HF on the (111) face of fluorinated bixbyite In2O3 with 3.4 bridging F/nm², non-dissociative adsorption, θ = 0.56 nm⁻² by r²SCAN+rVV10 (remark: partly dissociated, with a bond stretched by over 18%; at best metastable, as a reacted form is lower in r2SCAN+rVV10; a bond of the surface opens) → minimum F-In distance between adsorbate F and surface In 2.11 Å, minimum H-F distance between adsorbate H and surface F 1.09 Å, shortest hydrogen bond donated by surface F-H groups, H···F distance 1.18 Å, maximum adsorption-induced F–H bond length change 0.256 Å
pristine surface of amorphous InGaZnO4, surface Ga atom (bonded to 4 O, and to O of the adsorbate; 1.6 Å below the adsorbate-free surface's top heavy atom) beside reacted H2O (split into OH (on Ga and In) and H (on O)), coverage = 0.86/nm2 by PBEsol ΔSCF on r²SCAN+rVV10 geometries (remark: its lab check passed, but had no case like this; one small patch, and a learned potential made the glass; its calibration, in a metal, may not carry over; other products may be lower) → Ga 2p3/2 core-level binding energy (CLBE, from the surface's pre-adsorption vacuum level, aligned to one measured peak) 1123.74 eV
MoF6 adsorbate on a hydroxylated TiO2(001) anatase surface with a terminal OH coverage of 4.7 per nm², non-dissociative adsorption, θ = 0.78 nm⁻² by ωB97M-V//r²SCAN+rVV10 (remark: not checked against measurements; the real surface's reconstruction is left out; at best metastable, as a reacted form is lower in r2SCAN+rVV10) → adsorption energy (negative if bound) -1.29 eV
gaseous RuO2(OH)2, name: dihydroxodioxoruthenium by ωB97X-D3(BJ) → Ru Hirshfeld charge 0.89 e, charge from Hirshfeld population analysis on each terminal O bound to the central Ru -0.29 e, minimum Hirshfeld fragment charge q(OH) of one hydroxo ligand -0.16 e, maximum Hirshfeld charge among the hydroxo ligands -0.15 e
AlMe2Cl adsorbed on AlN(10-10), with one F on each top Al and one H on each top N, coverage 1.08 per nm², intact by HSE06-D3//r²SCAN+rVV10 (remark: not checked against measurements) → Ead with ½ E([AlMe2Cl]2) as the gas-phase reference -0.52 eV
gas-phase dissociative electron attachment e⁻ + Si(vinyl)3 → Si(vinyl)2⁻ + C2H3 by ωB97M-V//ωB97X-D3(BJ) (remark: not checked against measurements) → thermochemical threshold Eth(0 K) 1.97 eV
gas-phase dissociative ionization e⁻ + AlH3(NCMe) → AlH2(NCMe)⁺ + H + 2 e⁻, NCMe: acetonitrile by r²SCAN-D4//ωB97X-D3(BJ) (remark: not checked against measurements) → thermochemical threshold Eth(0 K) 8.82 eV
gas-phase reaction GeH3(OtBu) → GeH2 + tBuOH by ωB97M-V//PBE0-D3(BJ) (remark: not checked against measurements) → enthalpy of activation at 298 K (one step) 231.6 kJ mol⁻¹, ΔG‡ (298 K, 1 bar), one step 231 kJ mol⁻¹, ΔG‡ (500 K, 1 bar), one step 231 kJ mol⁻¹, ΔG‡ (700 K, 1 bar), one step 230 kJ mol⁻¹
CuAu-type NaBi, r2SCAN-relaxed structure by r²SCAN + Boltzmann transport with a constant mean free path (remark: this method missed its lab check; without dispersion, so weakly bound layers or chains may lie too far apart; the lattice has imaginary phonons at 295 K in one or more functionals; so anisotropic that a polycrystal's value can lie far from the mean) → apparent charge-carrier density from the modulus of the mean Hall constant at 295 K 3.53 ×10²² cm⁻³, μH(295 K) per nm of mean free path 1.40 cm²/(V s)
amorphous Si3N4, surface groups: 4.3 NH2/nm² + 4.3 NH/nm², reaction Ru(tmm)(CO)3 → Ru(tmm)(CO)2* + CO (Ru(tmm)(CO)3 = tricarbonyl(trimethylenemethane)ruthenium) at a full inhibitor layer of benzotriazole (bound by benzotriazole + NH2* → C6H4N3* + NH3; 3.4 per nm²), less one molecule per cell,, cell footprint 1.16 nm² by HSE06-D3(BJ)//r²SCAN+rVV10 (remark: not checked against measurements; an unconfirmed saddle; its edge-sharing tetrahedra may be unusually reactive; one patch of a glass that a learned potential made; the slab has a lower form) → transition-state energy relative to the separated reactants 1.23 eV, activation barrier from the adsorbed state 1.98 eV, transition-state energy difference between the inhibited and uninhibited surfaces (inhibited − uninhibited, each at its best site) 0.39 eV
gaseous RuI4, name: ruthenium tetraiodide by ωB97M-V//ωB97X-D3(BJ) → spin multiplicity of the ground state 1
adsorbed PCl3 on alpha-quartz SiO2(0001), 9.7 geminal SiOH/nm², non-dissociative adsorption, θ = 0.70 nm⁻² by r²SCAN+rVV10 (remark: this method missed its lab check) → adsorption energy (negative if bound) -0.36 eV
reaction RuCp2* + O* → Ru(cyclo[CCHCHCHCH])(Cp)* + OH* on Ru(10-15) by harmonic transition-state theory on RPBE//rev-vdW-DF2 → 300 °C reverse rate constant per site at unit coverages, log10(k/s⁻¹) -5.0
CCHO on Ir(111) by r²SCAN+rVV10//rev-vdW-DF2 (remark: the same calculation in rev-vdW-DF2 missed its lab check) → formation energy referenced to gas-phase CH4, H2O and H2 2.90 eV
amorphous ternary oxide containing indium and zinc in a mole ratio of 1 to 5, In atom (bonded to 6 O; 3.77 Å from the defect) at an O vacancy (charge 0; the missing O was bonded to 1 In and 3 Zn; nearest metals Zn at 1.7 Å, Zn at 1.8 Å, Zn at 2.1 Å, In at 2.2 Å and Zn at 2.9 Å) by LAK on r²SCAN geometries (remark: such values missed their lab check, which had only other elements; a learned potential made the glass; it may ionize in a larger cell; the sign means little, as η is near 1) → ¹¹⁵In nuclear quadrupole coupling constant (C_Q) 200 MHz
pristine Mo(110), reaction [C4H9S]* + Mo(C6H6)2 → [C4H9S]Mo(C6H6)* + C6H6 at a full inhibitor layer of butanethiol (bound by BuSH → C4H9S* + ½ H2; 5.9 per nm²), less one molecule per cell,, cell footprint 1.54 nm² by r²SCAN+rVV10 (remark: not checked against measurements; a structure isn't fully relaxed; from a constrained structure, not a true saddle; its electronic state is in doubt) → transition-state energy relative to the separated reactants 4.87 eV
non-crystalline In–Ga–Zn oxide with [In]:[Ga]:[Zn] = 5:1:3, In atom (bonded to 5 O at 2.02 to 2.28 Å), defect-free, melt-quenched sample 4 by LAK on r²SCAN geometries (remark: such values missed their lab check, which had only other elements; a learned potential made the glass) → ¹¹⁵In nuclear quadrupole coupling constant (C_Q) -164 MHz
H–Si(100)(2×1) with one Si–H bond per dimer atom, C atom (in C2H5; bonded to 2 H and C, and to Si of the surface) of reacted C2H4 (turned into C2H5 (with H from the slab, on Si)), coverage = 0.85/nm2 by r²SCAN ΔSCF on r²SCAN+rVV10 geometries (remark: other products may be lower) → C 1s core-level binding energy (CLBE, from the surface's pre-adsorption vacuum level, aligned to one measured peak) 288.77 eV
an isolated pair of neutral Ni and Xe atoms, lowest electronic state found, relative to the separate atoms by scalar-relativistic ωB97M-V (remark: not checked against measurements) → interaction potential at an internuclear distance of 1.3 Å 39.89 eV, interaction potential at an internuclear distance of 1.4 Å 25.63 eV, interaction potential at an internuclear distance of 1.5 Å 16.41 eV, interaction potential at an internuclear distance of 1.6 Å 10.43 eV, interaction potential at an internuclear distance of 1.8 Å 4.101 eV, interaction potential at an internuclear distance of 2 Å 1.672 eV
PdAl in P213, jump of one host Al atom into a neighboring Al vacancy, 3.01 Å jump with fractional vector -0.19, 0.31, 0.5 by r²SCAN + a wind-force scattering model (remark: this method missed its lab check; its sign is often wrong in transition metals) → electron-wind coefficient K = Z*_wind ρ for current along the jump (negative for a push along the electron flow) -89 μΩ cm
bare Cu2O(111), ordered monolayer of the alcohol C8H18O (R-OH → RO* + H*, R = octyl, H* on a surface anion), 3.23 molecules per nm², 1 per cell by BEEF-vdW on rev-vdW-DF2 geometries (remark: not checked against measurements; a non-stoichiometric surface may be more stable; protons moved, so the layer isn't quite the equation's product; includes a rearrangement of the surface) → reaction energy per molecule relative to the uncoated surface and gas-phase molecules (negative = favorable) -1.46 eV
hydrogen-terminated germanium (100)-(2×1) with one hydrogen atom at each end of every dimer, band of the antisymmetric C-H stretch of CH3 bonded to C (6 modes per cell) at the reacting site after the step Ge-H* + Hf(NEtMe)4 → Ge-Hf(NEtMe)3* + HNEtMe, cell covering 1.3 square nanometres by GGA-PBEsol (remark: the product may have lower forms) → d_avg of the bonds involved in the stretching mode 1.103 Å
t-phase Hf0.5Zr0.5O2 (space group P42/nmc) with 6.25 cation% Y and 6.25 cation% Ta, fully relaxed, single Hf14Zr14Y2Ta2O64 SQS by r²SCAN+rVV10 (remark: this method missed its lab check; linear only in small fields) → average clamped static dielectric constant 53.9, lowest principal static κ at fixed strain 19.9, intermediate principal low-frequency dielectric constant at constant strain, ionic plus electronic 64.4, ε_max^S (static, largest principal value) 77.4
adsorbed Al(CH3CH(CH2)CH3)(CH3O) on the Al-terminated (110) facet of Al3Ta by RPBE//rev-vdW-DF2 (remark: the same calculation in rev-vdW-DF2 missed its lab check) → formation energy w.r.t. Al(s) + CH4(g) + H2O(g) + H2(g) 3.07 eV